Calculations on the (12-32) surface of Mg2Rh3Sb (R-3m) with DFT-PBEsol yield a surface energy per unit area of 1.4 J/m2.

With DFT-r2SCAN, we obtain for Li₇AlGe₂P₆(001) surface (P1) (remark: may be polar) a surface energy per unit area of 0.5 J/m2.

Calculations on the (11-20) surface of Fe4CoGa2 (R-3m) with DFT-r2SCAN yield a surface energy per unit area of 1.9 J/m2.

Calculations on ScZrTc₄(112̄1) surface (P6₃mc) with DFT-r2SCAN yield a surface energy per unit area of 2.7 J/m2.

With r²SCAN+U, we obtain for PbBiFeTiO₆(011̄2) surface (R3) a surface energy per unit area of 0.9 J/m2.

Calculations on K₃Pb₅ThF₁₇(010) surface (P1) with DFT-r2SCAN yield a surface energy per unit area of 0.3 J/m2.

With r²SCAN+rVV10, we obtain for chalcopyrite MgSiN₂(110) surface (I4̄2d) a surface energy per unit area of 2.5 J/m2.

Calculations on NiPtS₂(102) surface (I4₁22) (non-spin-polarized) with DFT-r2SCAN yield a surface energy per unit area of 0.9 J/m2.

Calculations on WPt(011) surface (Pmma) with DFT-r2SCAN yield a surface energy per unit area of 2.7 J/m2.

With DFT-r2SCAN, we obtain for the (101) surface of HfGeS3 (Pnma) a surface energy per unit area of 0.1 J/m2.

With DFT-r2SCAN, we obtain for BeAl₃As₃S(010) surface (Pmn2₁) a surface energy per unit area of 0.5 J/m2.

Calculations on Na₃BSe₃(101̄) surface (C2/c) with DFT-r2SCAN yield a surface energy per unit area of 0.2 J/m2.

With r²SCAN+U, we obtain for HgNiO₃(21̄1̄6) surface (R3̄) (non-spin-polarized) a surface energy per unit area of 1.5 J/m2.

Calculations on KPrSnTeSe₂(011̄3) surface (P3m1) with r²SCAN+rVV10 yield a surface energy per unit area of 0.4 J/m2.

With DFT-PBEsol, we obtain for BeAlCrSe₄(001) surface (Imma) a surface energy per unit area of 0.6 J/m2.

Calculations on the (213) surface of CdZnSn2As4 (I-4) with r²SCAN+rVV10 (remark: may be polar) yield a surface energy per unit area of 0.8 J/m2.

With r²SCAN+rVV10, we obtain for the (0001) surface of Pb2Bi2Te2Se2S (P-3m1) a surface energy per unit area of 0.1 J/m2.

Calculations on GdLu₃O₆(110) surface (Ia3̄) with DFT-r2SCAN yield a surface energy per unit area of 1.4 J/m2.

Calculations on ordered InAs₀.₅P₀.₅(111) surface (P4̄m2) with r²SCAN+rVV10 yield a surface energy per unit area of 0.9 J/m2.

With r²SCAN+rVV10, we obtain for Ga₂GeTe(101) surface (I4̄2d) (remark: may be polar) a surface energy per unit area of 0.8 J/m2.

Calculations on the (001) surface of Ga5Al7O17 (Cm) with DFT-r2SCAN (remark: may be polar) yield a surface energy per unit area of 0.8 J/m2.

Calculations on Tl₂SnI₆(111) surface (Fm3̄m) with DFT-r2SCAN yield a surface energy per unit area of 0.0 J/m2.

With DFT-r2SCAN, we obtain for the (301) surface of BeMoO4 (I-4) a surface energy per unit area of 0.4 J/m2.

Calculations on the (001) surface of ReF4 (I4/mmm) with r²SCAN+rVV10 yield a surface energy per unit area of 0.3 J/m2.

Calculations on AlSi₃C₃N(101̄6) surface (P3m1) with DFT-r2SCAN (remark: may be polar) yield a surface energy per unit area of 3.3 J/m2.

With DFT-r2SCAN, we obtain for Mn₂TiGe(110) surface (Fm3̄m) a surface energy per unit area of 1.5 J/m2.

With DFT-r2SCAN, we obtain for the (001) surface of Nb2MoSe (P4/nmm) a surface energy per unit area of 0.1 J/m2.

With DFT-r2SCAN, we obtain for the (021) surface of WO3 (Cc) a surface energy per unit area of 0.7 J/m2.

Calculations on Ga₂OCl₄(110) surface (P1̄) with r²SCAN+rVV10 yield a surface energy per unit area of 0.1 J/m2.

Calculations on Ta₆PtAl(312) surface (Pm3̄) with DFT-r2SCAN yield a surface energy per unit area of 2.6 J/m2.

Calculations on Ba₂Ge(210) surface (Pnma) with DFT-r2SCAN yield a surface energy per unit area of 0.5 J/m2.

With DFT-r2SCAN, we obtain for stannite-type Cu₂CdSiTe₄(001) surface a surface energy per unit area of 0.3 J/m2.